Simulation summary

PW91 run on TiWO5 in Amm2, -3.6% biaxial strain in the (001) plane finished: calculated VBM–CBM gap = 0.0 eV
DFT-LDA run on ScCd3Ag4 in Im-3m finished: calculated VBM–CBM gap = 0.0 eV
HSE06@PBE run on YLuSi2O7 in C2, +0.8% isotropic strain within the (001) plane finished: calculated VBM–CBM gap = 6.4 eV
GGA-PBE run on ScGaN2 in R-3m, +1% biaxial strain in the (0001) plane finished: calculated VBM–CBM gap = 1.4 eV